DFT results

* MoIn₂SbO₈ (Cmmm): WC net magnetization 0.08 Bohr magnetons per atom
* cubic perovskite BaNpO₃: PBEsol net magnetization 0.60 Bohr magnetons per atom
* rutile VO2 (P42/mnm), +1.5% uniaxial strain along [110]: PBEsol+U net magnetization 0.33 Bohr magnetons per atom
* Co4PtPd2Ni3 (P4mm), at 5 GPa: PBEsol net magnetization 0.99 Bohr magnetons per atom
* UAu2 (Cmmm), +2% biaxial strain in the (001) plane: LDA net magnetization 0.00 Bohr magnetons per atom
* EuLiTeF (P4/nmm): PBEsol net magnetization 1.75 Bohr magnetons per atom
* MoBr₄ (C2/m), under uniaxial strain of -0.8% in the [001] direction: optPBE-vdW net magnetization 0.19 Bohr magnetons per atom
* MnCo₄Al₂Cd (Pmmm): HSE06 (remark: doubtful: the cell isn't fully relaxed) net magnetization 1.29 Bohr magnetons per atom